Calculated properties

| Crystal | Space group | Theory | Electronic density of states near the Fermi level (within about 0.4 eV) [states/eV per atom] | Alloy formation enthalpy from the Cm parent compounds SnWMoS₆ and SnWMoSe₆ [meV atom⁻¹] |
|---|---|---|---|---|
| MoWSnSeS₅ | Cm | rev-vdW-DF2 | 0.267 | -5.136 |